Crystal, Symmetry, System, Method, Remark, Result
wurtzite GaN, P63mc, "Fe on Ga's site, charge 0, spin 5/2, about C3v symmetry, nucleus: Ga with 4 N at 1.94 to 1.95 Å, 3.18 Å from the atom with the most spin, mean of 3 alike", DD-PBE0 on HSE06 geometries, -, ⁶⁹Ga nuclear quadrupole coupling eQV_zz/h 3.44 MHz; ∫(ρ↑ − ρ↓) dV over the atom's Voronoi cell 0.009 electrons
beta-Ga2O3, C2/m, "vacancy of Ga, charge +2, spin 3/2, on the Ga site with 4 O at a mean 1.84 Å, about C1 symmetry, nucleus: Ga with 4 O at 1.83 to 1.87 Å, 6.17 Å from the atom with the most spin, mean of 2 alike", hybrid DFT (HSE06), "a lower, rearranged state exists; the state is in doubt; the ground state is unsure", ⁶⁹Ga nuclear quadrupole coupling eQV_zz/h -22.4 MHz; asymmetry parameter of the electric-field-gradient (EFG) tensor 0.45; ∫(ρ↑ − ρ↓) dV over the atom's Voronoi cell -0.005 electrons; N_s↑ − N_s↓ in the atom's PAW sphere -0.003 electrons; p contribution to the site's PAW-sphere spin magnetisation -0.006 electrons; d-orbital spin population in the atom's PAW sphere 0.003 electrons
IGZO, "P2/m, no. 10", "aluminum on the gallium site next to a vacancy on the zinc sublattice (AlGa–VZn), Ga and Zn ordered in rows, charge -1, spin 1/2, about C1 symmetry, nucleus: Ga with 5 O at 1.87 to 2.15 Å, 1.9 Å from the atom with the most spin", hybrid DFT (HSE06), this charge is never the stable one, ⁶⁹Ga nuclear quadrupole coupling eQV_zz/h -11.3 MHz; asymmetry parameter of the electric-field-gradient (EFG) tensor 0.68; ∫(ρ↑ − ρ↓) dV over the atom's Voronoi cell -0.009 electrons; N_s↑ − N_s↓ in the atom's PAW sphere -0.006 electrons; p contribution to the site's PAW-sphere spin magnetisation -0.010 electrons; d-orbital spin population in the atom's PAW sphere 0.003 electrons